[PET-OMat-S (machine-learned potential)] ordered Ge₀.₃Si₀.₇ [Imm2]: polycrystalline shear modulus in the Voigt-Reuss-Hill approximation = 55.43 GPa, Hill-averaged Young's modulus = 134.2 GPa
[PET-OMat-S (machine-learned potential)] AlGaInN₃ [P3m1]: polycrystalline shear modulus in the Voigt-Reuss-Hill approximation = 84.36 GPa, Hill-averaged Young's modulus = 213.6 GPa, elastic constant C11 = 266.3 GPa, elastic constant C12 = 94.48 GPa, elastic constant C13 = 82.95 GPa, elastic constant C33 = 318.3 GPa
[MACE-MPA-0 (machine-learned potential)] TaNb3O8 [Cmmm]: polycrystalline shear modulus in the Voigt-Reuss-Hill approximation = 75.38 GPa, Hill-averaged Young's modulus = 204.7 GPa, Voigt-Reuss-Hill Poisson ratio ν_VRH = 0.357, isotropic aggregate V_P = 7.141 km s⁻¹, transverse sound velocity v_t of the polycrystalline aggregate = 3.363 km s⁻¹, Θ_D (elastic) = 489.5 K
[PET-OMAD-S+D3(BJ) (machine-learned potential)] Hg3Zn3Te2SSe3 [P31m]: polycrystalline shear modulus in the Voigt-Reuss-Hill approximation = 16.69 GPa, Hill-averaged Young's modulus = 45.56 GPa, frequency of the highest optical mode at Γ in the computed cell = 307.8 cm⁻¹, mixing enthalpy with respect to P3m1 HgZnSSe and P3m1 HgZnTeSe = -3.221 meV/atom, Voigt-Reuss-Hill Poisson ratio ν_VRH = 0.365, isotropic aggregate V_P = 3.321 km s⁻¹
[MACE-MPA-0+D3(BJ) (machine-learned potential)] Sn₃SSe₅ [Cm]: polycrystalline shear modulus in the Voigt-Reuss-Hill approximation = 17.38 GPa, Hill-averaged Young's modulus = 43.20 GPa, Voigt-Reuss-Hill Poisson ratio ν_VRH = 0.243
[PBE+D4] ordered GaTe₀.₅Se₀.₅ [P-6m2]: polycrystalline shear modulus in the Voigt-Reuss-Hill approximation = 18.76 GPa, Hill-averaged Young's modulus = 46.86 GPa, elastic constant C11 = 80.07 GPa, elastic constant C12 = 16.62 GPa, elastic constant C13 = 15.88 GPa, elastic constant C33 = 38.78 GPa
[PBEsol] SnPb₄Se₅ [I4/mmm]: polycrystalline shear modulus in the Voigt-Reuss-Hill approximation = 30.19 GPa, Hill-averaged Young's modulus = 76.27 GPa, elastic constant C11 = 92.24 GPa, elastic constant C12 = 57.13 GPa, elastic constant C13 = 11.30 GPa, elastic constant C33 = 138.9 GPa
[PET-OMat-S (machine-learned potential)] Hf3ZrN4 [Pm-3m]: polycrystalline shear modulus in the Voigt-Reuss-Hill approximation = 134.0 GPa, Hill-averaged Young's modulus = 341.4 GPa, frequency of the highest optical mode at Γ in the computed cell = 497.2 cm⁻¹, mixing enthalpy with respect to Fm-3m ZrN and Fm-3m HfN = 1.219 meV/atom, Voigt-Reuss-Hill Poisson ratio ν_VRH = 0.274, isotropic aggregate V_P = 5.978 km s⁻¹